When vacancy-assisted yttrium migration in nickel disilicide (NiSi₂) (space group Fm3̄m) (substitutional on the Ni site, paired with V_Ni) is calculated with optB86b-vdW on r²SCAN geometries (remark: not checked against measurements; activation energies built on it missed their lab check), the migration barrier (in all three dimensions) is 3.06 eV and the top of the highest hop in which the guest moves (above the lowest guest-vacancy pair) is 3.05 eV.
When diffusion of the pair of substitutional S and a vacancy on Si sites along the Σ5 (310)[001] symmetric tilt grain boundary in fluorite CoSi2 is calculated with RPBE (remark: not checked against measurements; a lower path may exist), the migration barrier (along [001]) is 2.24 eV, the migration barrier (along [1-30]) is 2.81 eV, the migration barrier in the easiest direction minus the bulk's is 0.51 eV and the migration barrier in the easiest direction minus the bulk's, plus the segregation energy is -1.61 eV.
We ran PBEsol on r²SCAN geometries on vacancy-assisted beryllium migration in gold dialuminide (AuAl₂) (space group Fm3̄m) (substitutional on the Al site, paired with V_Al) (remark: not checked against measurements; activation energies built on it missed their lab check) and found that its migration barrier (in all three dimensions) is 1.11 eV and its top of the highest hop in which the guest moves (above the lowest guest-vacancy pair) is 1.11 eV.
We ran r2SCAN meta-GGA on Si migration by the vacancy mechanism in V2N (space group P-31m) (on V's site, paired with a vacancy of V) (remark: not checked against measurements; activation energies built on it missed their lab check) and found that its migration barrier (along [001]) is 2.75 eV, its upper bound on the migration barrier (in all three dimensions) is 2.86 eV and its top of the highest hop in which the guest moves (above the lowest guest-vacancy pair) is 2.59 eV.
When titanium diffusion via vacancies in titanium disilicide (TiSi₂) (space group Cmcm) (self-diffusion, a the shortest and b the longest axis) is calculated with PBEsol on r²SCAN geometries (remark: not checked against measurements; an upper bound; activation energies built on it missed their lab check), the migration barrier (within the (010) plane) is 5.72 eV and the upper bound on the migration barrier (in all three dimensions) is 6.97 eV.
We ran RPBE on r²SCAN geometries on migration of the rhodium interstitial in trimolybdenum silicide (Mo₃Si) (space group Pm3̄n) (remark: not checked against measurements) and found that its migration barrier (in all three dimensions) is 0.90 eV and its solution energy at the highest saddle (against bulk Rh) is 6.45 eV.
When Hf migration by the vacancy mechanism in PtAl2 (space group Fm-3m) (on Al's site, paired with a vacancy of Al) is calculated with PBEsol on r²SCAN geometries (remark: not checked against measurements; activation energies built on it missed their lab check), the migration barrier (in all three dimensions) is 1.00 eV and the top of the highest hop in which the guest moves (above the lowest guest-vacancy pair) is 0.79 eV.
We ran r2SCAN meta-GGA on Sb migration by the interstitial mechanism in zinc-blende InP (space group F-43m) (path: the lowest for long-range travel, charge +1) and found that its migration barrier is 1.05 eV.